Formula; Space group; Case; Functional; Result
lanthanum platinum boride (La9Pt26B10); I4/mmm; (103)-oriented surface; DFT (r2SCAN); surface energy 1.5 J/m2
KCa2La2Fe2TiSbO12; P-1; -; a learned potential, on slabs that it relaxed and DFT didn't; "mean surface energy of the equilibrium shape, from slabs that a learned potential relaxed and DFT didn't 0.44 J/m²; share of the equilibrium shape on its main form of face, from slabs that a learned potential relaxed and DFT didn't 76 %; flatness of the equilibrium shape, from slabs that a learned potential relaxed and DFT didn't 5.43; elongation of the equilibrium shape, from slabs that a learned potential relaxed and DFT didn't 1.09; sphericity of the equilibrium shape, from slabs that a learned potential relaxed and DFT didn't 0.57"